{"compound": "PbNi2I3Cl3", "space_group": "P3, no. 143", "method": "HSE06 hybrid DFT", "calculated band gap [eV]": 2.72}
{"compound": "YPdPt2", "space_group": "P4/mmm, no. 123", "method": "r2SCAN meta-GGA", "total magnetic moment per atom [Bohr magnetons per atom]": 0.00}